Computed values

- RuCuCo2Al4 (space group No. 139): PBEsol+DMFT largest lasting magnetic moment of any d shell in the paramagnetic regime 0.129 μB, maximum equal-time d-shell moment 1.363 μB
- Mn5Ge (space group No. 65): PBEsol+DMFT largest lasting magnetic moment of any d shell in the paramagnetic regime 2.645 μB, maximum equal-time d-shell moment 3.015 μB
- Ti2Zn5Sn (space group No. 55): PBEsol+DMFT largest lasting magnetic moment of any d shell in the paramagnetic regime 0.224 μB, maximum equal-time d-shell moment 1.764 μB
- CoPt3, (111) surface slab, slab thickness of about 11 Å: PBEsol+DMFT largest lasting magnetic moment of any d shell in the paramagnetic regime 1.810 μB, maximum equal-time d-shell moment 2.001 μB
- K2TiRuO6 (space group No. 225): PBEsol+DMFT largest lasting magnetic moment of any d shell in the paramagnetic regime 0.764 μB, maximum equal-time d-shell moment 1.840 μB
- IrCo4 (space group No. 139): PBEsol+DMFT largest lasting magnetic moment of any d shell in the paramagnetic regime 0.856 μB, maximum equal-time d-shell moment 1.633 μB, quasiparticle mass renormalization 2.152
- Ni2AuZn (space group P4/mmm), neutral Au-on-Zn antisite, 32-atom cell: PBEsol+DMFT largest lasting magnetic moment of any d shell in the paramagnetic regime 0.259 μB, maximum equal-time d-shell moment 0.981 μB
- delta-Al3Ni2 (space group No. 164): PBEsol+DMFT largest lasting magnetic moment of any d shell in the paramagnetic regime 0.035 μB, maximum equal-time d-shell moment 0.937 μB
- MnAl5 (space group No. 189), (10-10) surface plane, film thickness 4.0 Å: PBEsol+DMFT largest lasting magnetic moment of any d shell in the paramagnetic regime 3.857 μB, maximum equal-time d-shell moment 4.029 μB
- RuB (space group Immm), (100) surface, 4.3 Å film: PBEsol+DMFT largest lasting magnetic moment of any d shell in the paramagnetic regime 0.211 μB, maximum equal-time d-shell moment 1.542 μB, quasiparticle mass renormalization 1.241
- FeRh2Al8, (001) film, about 11 Å thick (on the ordered crystal's own axes), with Ga for the outermost Al: PBEsol+DMFT largest lasting magnetic moment of any d shell in the paramagnetic regime 0.609 μB, maximum equal-time d-shell moment 1.810 μB, quasiparticle mass renormalization 1.452
- FeCo2 (space group C2/m), (001) surface, 11.9 Å film: PBEsol+DMFT largest lasting magnetic moment of any d shell in the paramagnetic regime 2.275 μB, maximum equal-time d-shell moment 2.602 μB
- MnFe2Al (space group No. 139): PBEsol+DMFT largest lasting magnetic moment of any d shell in the paramagnetic regime 2.319 μB, maximum equal-time d-shell moment 2.784 μB
- FeAlF6 (space group No. 163): PBEsol+DMFT largest lasting magnetic moment of any d shell in the paramagnetic regime 4.813 μB, maximum equal-time d-shell moment 4.831 μB
- AgCr4MnSe8 (space group I-4m2): PBEsol+DMFT largest lasting magnetic moment of any d shell in the paramagnetic regime 4.315 μB, maximum equal-time d-shell moment 4.380 μB
- Fe5Si3 (space group No. 229), manganese-for-iron substitution (next to 8 Fe), 10% Mn-doped: PBEsol+DMFT largest lasting magnetic moment of any d shell in the paramagnetic regime 2.528 μB, maximum equal-time d-shell moment 2.903 μB
- Cu2CdSnTe4 (space group I-42m), Ni substituting for Cu, 1 in 8: PBEsol+DMFT largest lasting magnetic moment of any d shell in the paramagnetic regime 0.848 μB, maximum equal-time d-shell moment 1.040 μB
- Ni6BSn2 (space group No. 225): PBEsol+DMFT largest lasting magnetic moment of any d shell in the paramagnetic regime 0.064 μB, maximum equal-time d-shell moment 0.988 μB, quasiparticle mass renormalization 1.299
- Mn3PtS8 (space group No. 166), ultrathin sheet, 2-layer: PBEsol+DMFT largest lasting magnetic moment of any d shell in the paramagnetic regime 3.191 μB, maximum equal-time d-shell moment 3.419 μB
- VWSn (space group No. 139): PBEsol+DMFT largest lasting magnetic moment of any d shell in the paramagnetic regime 0.373 μB, maximum equal-time d-shell moment 1.883 μB, quasiparticle mass renormalization 1.277
- YFe2GeP (space group No. 107): PBEsol+DMFT largest lasting magnetic moment of any d shell in the paramagnetic regime 0.190 μB, maximum equal-time d-shell moment 1.694 μB
- Pd4Au3Al (space group No. 69): PBEsol+DMFT largest lasting magnetic moment of any d shell in the paramagnetic regime 0.000 μB, maximum equal-time d-shell moment 0.655 μB, quasiparticle mass renormalization 1.020
- Ti4Cu2O (space group Fd-3m), Ge substituting for Cu, 1 in 8: PBEsol+DMFT largest lasting magnetic moment of any d shell in the paramagnetic regime 0.443 μB, maximum equal-time d-shell moment 1.685 μB
- Ti3Pd2Al2 (space group No. 166), neutral carbon in an interstitial position, 28-atom host supercell: PBEsol+DMFT largest lasting magnetic moment of any d shell in the paramagnetic regime 0.775 μB, maximum equal-time d-shell moment 1.773 μB
- KH2CoPO5 (space group Pmn21), As substituting for P, 1 in 4: PBEsol+DMFT largest lasting magnetic moment of any d shell in the paramagnetic regime 2.885 μB, maximum equal-time d-shell moment 2.905 μB
- Nb6FeSn (space group Pm-3), Pb substituting for Sn, 1 in 4: PBEsol+DMFT largest lasting magnetic moment of any d shell in the paramagnetic regime 0.975 μB, maximum equal-time d-shell moment 2.147 μB
- Mn2Fe2Co (space group No. 139): PBEsol+DMFT largest lasting magnetic moment of any d shell in the paramagnetic regime 2.083 μB, maximum equal-time d-shell moment 2.489 μB
- CoCu6Al (space group No. 47), gallium-for-cobalt substitution, 1 out of 4: PBEsol+DMFT largest lasting magnetic moment of any d shell in the paramagnetic regime 1.163 μB, maximum equal-time d-shell moment 1.655 μB
- half-Heusler HoNiBi, (110) surface plane, film thickness 4.5 Å: PBEsol+DMFT largest lasting magnetic moment of any d shell in the paramagnetic regime 0.023 μB, maximum equal-time d-shell moment 0.947 μB
- β-nickel monoaluminide, platinum-for-aluminum substitution, 1 out of 16: PBEsol+DMFT largest lasting magnetic moment of any d shell in the paramagnetic regime 0.049 μB, maximum equal-time d-shell moment 0.942 μB
- Fe3Ni4 (space group No. 71), (001) surface plane, film thickness 8.7 Å: PBEsol+DMFT largest lasting magnetic moment of any d shell in the paramagnetic regime 2.378 μB, maximum equal-time d-shell moment 2.652 μB
- Fe5Al8 (space group No. 217), molybdenum-for-aluminum substitution (12-fold site), 1 out of 16: PBEsol+DMFT largest lasting magnetic moment of any d shell in the paramagnetic regime 1.254 μB, maximum equal-time d-shell moment 2.020 μB